Relaxed structures from a DFT study of CH2CN adsorbed on Al/Co-terminated CoAl(110) precovered with 14.3 Al per nm²

They can include metastable forms and reference structures, such as a clean host or a free molecule. Learned potentials proposed many of the starting structures, and made any amorphous part.

A slab (Al45C2Co32H2N), relaxed in rev-vdW-DF2 with the first 32 atoms held:
82
Lattice="9.8332 0 0 -3.2777 9.2708 0 0 0 25" pbc="T T F"
Al 0 0 6
Co 2.458 0 6
Al 4.917 0 6
Co 7.375 0 6
Co -0.819 2.318 6
Al 1.639 2.318 6
Co 4.097 2.318 6
Al 6.555 2.318 6
Al -1.639 4.635 6
Co 0.819 4.635 6
Al 3.278 4.635 6
Co 5.736 4.635 6
Co -2.458 6.953 6
Al 0 6.953 6
Co 2.458 6.953 6
Al 4.917 6.953 6
Co 0.819 1.159 8.007
Al 3.278 1.159 8.007
Co 5.736 1.159 8.007
Al 8.194 1.159 8.007
Al 0 3.477 8.007
Co 2.458 3.477 8.007
Al 4.917 3.477 8.007
Co 7.375 3.477 8.007
Co -0.819 5.794 8.007
Al 1.639 5.794 8.007
Co 4.097 5.794 8.007
Al 6.555 5.794 8.007
Al -1.639 8.112 8.007
Co 0.819 8.112 8.007
Al 3.278 8.112 8.007
Co 5.736 8.112 8.007
Al 0.009 0.006 10.018
Co 2.453 0 10.009
Co -0.814 2.322 9.993
Al 1.647 2.325 10.046
Co 4.096 2.318 10.004
Al 6.561 2.325 9.997
Co 0.819 4.636 10.016
Al 3.272 4.626 10.046
Co 5.732 4.641 10.01
Al 8.189 4.646 10.023
Co 2.457 6.948 9.997
Al 4.913 6.945 10.02
Al -0.012 6.952 10.021
Co 7.372 6.955 10.015
Al 1.635 9.262 9.998
Co 4.104 9.263 9.995
Co 5.751 1.149 11.969
Al 3.271 1.161 12.001
Al 8.202 1.173 11.992
Al -0.023 3.468 11.977
Al 4.913 3.477 12.004
Co 7.349 3.497 12.032
Al 1.639 5.818 11.984
Co 0.791 8.124 12.023
Al 3.271 8.1 12.02
Co 5.73 8.122 12.03
Co 0.837 1.147 12.074
Co -0.817 5.791 12.105
Co 4.111 5.78 12.07
Al 6.567 5.811 12.053
Al -1.655 8.096 12.06
Co 2.456 3.477 12.22
Al 4.996 0.021 13.959
Al 9.656 0.044 14.041
Al 6.614 2.184 13.979
Al 4.905 7.059 14.027
Al -1.482 4.48 14.101
Al 0.198 6.87 14.098
Al 1.162 2.53 14.181
Al 2.926 5.027 14.188
Al 3.838 2.503 14.448
Al 2.409 0.089 14.592
Al 5.655 4.604 14.58
Al 2.73 7.458 15.439
Al 8.683 2.013 15.529
N 3.448 8.483 16.995
C 7.379 0.147 17.279
C 8.188 1.291 17.473
H 9.113 1.029 18.009
H 7.642 2.072 18.024

A slab (Al45C2Co32H2N), relaxed in rev-vdW-DF2 with the first 32 atoms held:
82
Lattice="9.8332 0 0 -3.2777 9.2708 0 0 0 25" pbc="T T F"
Al 0 0 6
Co 2.458 0 6
Al 4.917 0 6
Co 7.375 0 6
Co -0.819 2.318 6
Al 1.639 2.318 6
Co 4.097 2.318 6
Al 6.555 2.318 6
Al -1.639 4.635 6
Co 0.819 4.635 6
Al 3.278 4.635 6
Co 5.736 4.635 6
Co -2.458 6.953 6
Al 0 6.953 6
Co 2.458 6.953 6
Al 4.917 6.953 6
Co 0.819 1.159 8.007
Al 3.278 1.159 8.007
Co 5.736 1.159 8.007
Al 8.194 1.159 8.007
Al 0 3.477 8.007
Co 2.458 3.477 8.007
Al 4.917 3.477 8.007
Co 7.375 3.477 8.007
Co -0.819 5.794 8.007
Al 1.639 5.794 8.007
Co 4.097 5.794 8.007
Al 6.555 5.794 8.007
Al -1.639 8.112 8.007
Co 0.819 8.112 8.007
Al 3.278 8.112 8.007
Co 5.736 8.112 8.007
Al 9.831 0.003 10.005
Al 1.629 2.319 9.999
Co 4.097 2.317 9.993
Al 6.561 2.325 10.026
Co 9.006 2.327 10.021
Co 0.813 4.638 10.012
Al 3.282 4.643 10.026
Co 5.735 4.634 10.023
Al 8.187 4.633 10.034
Co 2.47 6.949 10.021
Al 4.917 6.946 10.034
Co -2.456 6.957 10.003
Al 0.004 6.952 10.005
Co -0.82 9.27 9.983
Al 1.643 9.262 9.999
Co 4.102 9.265 10.012
Al 3.268 1.144 11.982
Co 5.733 1.127 11.996
Co 0.806 1.168 12.007
Al 8.193 1.155 12.042
Al 4.886 3.434 12.027
Co 2.429 3.463 11.996
Co -0.813 5.825 12.038
Al 1.636 5.792 12.042
Al 6.578 5.826 12.027
Al -1.621 8.138 12.012
Co 0.832 8.102 12.007
Co 5.763 8.129 12.038
Al -0.009 3.494 12.068
Co 7.343 3.492 12.123
Co 4.122 5.769 12.123
Al 3.297 8.11 12.068
Al 4.818 0.05 14.003
Al 6.561 2.077 14.045
Al 1.719 2.241 14.003
Al 3.049 4.561 14.045
Al -0.032 6.993 14.043
Al -3.229 9.254 14.043
Al -1.518 4.777 14.089
Al 5.01 7.114 14.089
Al 5.719 4.611 14.472
Al -0.814 2.386 14.828
Al 2.521 6.981 14.827
Al 4.174 2.426 15.289
Al -0.924 9.124 15.321
N 2.61 0.214 17.262
C 4.08 2.299 17.43
C 3.279 1.163 17.488
H 5.096 2.155 17.819
H 3.601 3.208 17.816

A slab (Al45C2Co32H2N), relaxed in rev-vdW-DF2 with the first 32 atoms held:
82
Lattice="9.8332 0 0 -3.2777 9.2708 0 0 0 25" pbc="T T F"
Al 0 0 6
Co 2.458 0 6
Al 4.917 0 6
Co 7.375 0 6
Co -0.819 2.318 6
Al 1.639 2.318 6
Co 4.097 2.318 6
Al 6.555 2.318 6
Al -1.639 4.635 6
Co 0.819 4.635 6
Al 3.278 4.635 6
Co 5.736 4.635 6
Co -2.458 6.953 6
Al 0 6.953 6
Co 2.458 6.953 6
Al 4.917 6.953 6
Co 0.819 1.159 8.007
Al 3.278 1.159 8.007
Co 5.736 1.159 8.007
Al 8.194 1.159 8.007
Al 0 3.477 8.007
Co 2.458 3.477 8.007
Al 4.917 3.477 8.007
Co 7.375 3.477 8.007
Co -0.819 5.794 8.007
Al 1.639 5.794 8.007
Co 4.097 5.794 8.007
Al 6.555 5.794 8.007
Al -1.639 8.112 8.007
Co 0.819 8.112 8.007
Al 3.278 8.112 8.007
Co 5.736 8.112 8.007
Al 0.007 0.003 10.033
Co 2.459 0.002 10.022
Co -0.811 2.309 10.02
Al 1.634 2.311 10.027
Co 4.097 2.318 9.994
Al 6.565 2.316 9.999
Al -1.636 4.632 10.004
Co 0.816 4.641 10.012
Al 3.273 4.644 9.999
Co 5.737 4.636 9.983
Al 0 6.961 10.033
Co 2.447 6.958 10.02
Al 4.912 6.955 10.004
Co 7.373 6.951 10.001
Al 1.634 9.264 10.027
Co 4.103 9.269 10.012
Al 3.306 1.199 12.029
Co 5.763 1.172 12
Al 0.001 3.482 12.046
Co 2.462 3.506 12
Al 4.927 3.491 11.982
Co 7.39 3.468 12.005
Co -0.845 5.779 12.036
Co 4.083 5.806 12.005
Al 6.538 5.769 12.004
Al -1.662 8.08 12.027
Al 3.282 8.115 12.046
Co 5.73 8.083 12.035
Co 0.85 1.143 12.122
Al 8.202 1.143 12.067
Al 1.621 5.796 12.067
Co 0.794 8.136 12.122
Al 6.473 2.392 14.003
Al 3.375 4.583 14.002
Al 8.119 4.672 14.039
Al 4.976 6.895 14.039
Al 5.14 0.07 14.05
Al 1.63 2.552 14.05
Al -0.083 6.785 14.088
Al 6.425 9.136 14.088
Al 2.466 0.011 14.475
Al 9.002 2.267 14.821
Al 2.414 6.925 14.82
Al 4.003 2.185 15.276
Al 5.804 4.732 15.332
N 4.174 2.426 17.229
C 4.842 3.371 17.488
C 5.643 4.505 17.478
H 6.653 4.349 17.879
H 5.16 5.404 17.879

A slab (Al45C2Co32H2N), relaxed in rev-vdW-DF2 with the first 32 atoms held:
82
Lattice="9.8332 0 0 -3.2777 9.2708 0 0 0 25" pbc="T T F"
Al 0 0 6
Co 2.458 0 6
Al 4.917 0 6
Co 7.375 0 6
Co -0.819 2.318 6
Al 1.639 2.318 6
Co 4.097 2.318 6
Al 6.555 2.318 6
Al -1.639 4.635 6
Co 0.819 4.635 6
Al 3.278 4.635 6
Co 5.736 4.635 6
Co -2.458 6.953 6
Al 0 6.953 6
Co 2.458 6.953 6
Al 4.917 6.953 6
Co 0.819 1.159 8.007
Al 3.278 1.159 8.007
Co 5.736 1.159 8.007
Al 8.194 1.159 8.007
Al 0 3.477 8.007
Co 2.458 3.477 8.007
Al 4.917 3.477 8.007
Co 7.375 3.477 8.007
Co -0.819 5.794 8.007
Al 1.639 5.794 8.007
Co 4.097 5.794 8.007
Al 6.555 5.794 8.007
Al -1.639 8.112 8.007
Co 0.819 8.112 8.007
Al 3.278 8.112 8.007
Co 5.736 8.112 8.007
Al 4.923 0.001 10.028
Al 1.641 2.32 9.989
Co 4.097 2.312 10.014
Al 6.551 2.322 10.035
Co 9.002 2.323 9.984
Co 0.816 4.642 10.004
Al 3.281 4.642 10.026
Co 5.736 4.639 10.017
Al 8.186 4.637 10.03
Al 4.918 6.947 10.03
Co -2.454 6.953 10.011
Al 0.002 6.95 10.018
Co 2.465 6.952 10.02
Co -0.812 9.266 9.989
Co 4.094 9.268 10.012
Al 6.555 9.264 9.992
Co 0.819 1.155 11.944
Al 3.257 1.119 12.029
Al 8.21 1.175 11.986
Al -0.023 3.465 11.98
Co 2.439 3.454 12.018
Al 4.903 3.467 12.01
Al 1.634 5.789 12.043
Al 6.585 5.825 12.041
Al -1.624 8.13 12.03
Co 0.834 8.088 12.027
Al 3.303 8.104 12.048
Co 5.758 8.129 12.044
Co 5.729 1.16 12.107
Co 7.339 3.505 12.101
Co -0.81 5.8 12.079
Co 4.12 5.78 12.101
Al -0.018 0.089 13.997
Al 1.484 2.358 13.965
Al 3.075 4.601 14.038
Al 1.705 9.169 14.038
Al 6.846 2.083 14.121
Al -1.384 4.547 14.108
Al -0.093 7.009 14.086
Al 5.006 7.09 14.095
Al 5.776 4.576 14.481
Al 4.166 2.294 14.628
Al 2.506 6.901 14.958
Al 2.456 0.076 15.233
Al -0.715 2.302 15.462
N 1.934 0.565 17.101
C 0.99 1.207 17.396
C -0.171 1.983 17.509
H 8.845 1.451 18.016
H 0.017 2.963 17.97

A slab (Al45C2Co32H2N), relaxed in rev-vdW-DF2 with the first 32 atoms held:
82
Lattice="9.8332 0 0 -3.2777 9.2708 0 0 0 25" pbc="T T F"
Al 0 0 6
Co 2.458 0 6
Al 4.917 0 6
Co 7.375 0 6
Co -0.819 2.318 6
Al 1.639 2.318 6
Co 4.097 2.318 6
Al 6.555 2.318 6
Al -1.639 4.635 6
Co 0.819 4.635 6
Al 3.278 4.635 6
Co 5.736 4.635 6
Co -2.458 6.953 6
Al 0 6.953 6
Co 2.458 6.953 6
Al 4.917 6.953 6
Co 0.819 1.159 8.007
Al 3.278 1.159 8.007
Co 5.736 1.159 8.007
Al 8.194 1.159 8.007
Al 0 3.477 8.007
Co 2.458 3.477 8.007
Al 4.917 3.477 8.007
Co 7.375 3.477 8.007
Co -0.819 5.794 8.007
Al 1.639 5.794 8.007
Co 4.097 5.794 8.007
Al 6.555 5.794 8.007
Al -1.639 8.112 8.007
Co 0.819 8.112 8.007
Al 3.278 8.112 8.007
Co 5.736 8.112 8.007
Co -0.816 2.315 9.996
Al 1.633 2.313 10.008
Co 4.103 2.316 10.005
Al 6.554 2.31 10.024
Al -1.632 4.638 9.989
Co 0.82 4.637 10.007
Al 3.277 4.643 10.007
Co 5.744 4.642 9.99
Al 0.007 6.962 10.039
Co 2.45 6.96 10.021
Al 4.916 6.956 10.024
Co 7.373 6.956 10.012
Co -0.823 9.262 10.005
Co 4.089 9.268 10.012
Al 6.552 9.266 10.011
Al 4.915 0.002 10.057
Co 0.798 1.132 12.041
Al 3.271 1.142 11.967
Al 8.195 1.15 11.989
Al 0.009 3.464 12.039
Co 2.47 3.466 12.011
Al 4.946 3.519 11.972
Co 7.413 3.502 11.991
Co -0.85 5.762 12.021
Al 1.614 5.793 12.038
Co 4.1 5.784 12.038
Al 6.546 5.804 12.026
Al -1.636 8.09 12.027
Al 3.259 8.109 12.009
Co 5.747 8.125 12.088
Co 5.722 1.225 12.184
Co 0.8 8.119 12.157
Al 1.675 2.31 13.985
Al 6.922 2.477 14.033
Al 3.133 4.619 14.006
Al 4.873 7.028 14.033
Al -1.636 4.681 14.065
Al -0.16 6.752 14.063
Al -3.221 9.238 14.105
Al 6.02 0.062 14.374
Al 4.324 2.189 14.363
Al -0.306 9.221 14.483
Al 2.264 6.901 14.845
Al 5.626 4.686 14.872
N 7.49 1.015 15.072
Al -0.168 3.063 15.534
C 8.717 0.8 15.585
C 9.111 1.462 16.787
H 0.219 1.14 17.248
H 8.312 1.748 17.485
